Simulation summary

Formula & Symmetry & System & Functional & Formation enthalpy [eV] \\
\hline
BaTiNiAs$_2$ & I$\bar{4}$m2 & neutral arsenic vacancy (V$_{\mathrm{As}}$), 25-atom supercell, referenced to the pure elements & r2SCAN & 3.8 \\